| Crystal | Symmetry | Case | Method | Peak n-type ZT at 600 K with the lattice thermal conductivity scaled from 300 K |
|---|---|---|---|---|
| ScSiSe3 | R-3 | temperature: 300 | derived from AMSET without the carriers' screening of phonons (r2SCAN's bands fitted to HSE06's, with spin-orbit coupling), and from the phonons' Boltzmann equation (r2SCAN+rVV10) | 0.2 |
| SrPb4Se5 | I4/m | temperature: 300 | derived from AMSET without the carriers' screening of phonons (r2SCAN's bands fitted to HSE06's, with spin-orbit coupling), and from the phonons' Boltzmann equation (r2SCAN+rVV10) | 0.8 |
| Pt2SrAs2 | Pbcn, orthorhombic | temperature: 300 | derived from AMSET without the carriers' screening of phonons (r2SCAN's bands fitted to HSE06's, with spin-orbit coupling), and from the phonons' Boltzmann equation (r2SCAN) | 0.38 |
| Cu3TaTe3Se | R3m | temperature: 300 | derived from AMSET without the carriers' screening of phonons (r2SCAN's bands fitted to HSE06's, with spin-orbit coupling), and from the phonons' Boltzmann equation (r2SCAN) | 0.7 |
| RhGeTe | Pbca, orthorhombic | - | derived from AMSET without the carriers' screening of phonons (r2SCAN's bands fitted to HSE06's, with spin-orbit coupling), and from the phonons' Boltzmann equation (r2SCAN) | 0.19 |
| Ga12ZnRb4Sb4P6 | I-43m, cubic | temperature: 300 | derived from AMSET without the carriers' screening of phonons (r2SCAN's bands fitted to HSE06's, with spin-orbit coupling), and from the phonons' Boltzmann equation (r2SCAN) | 1.32 |